CsKPdC2 in P3m1 / HSE / average volume per atom: 27 Å^3/atom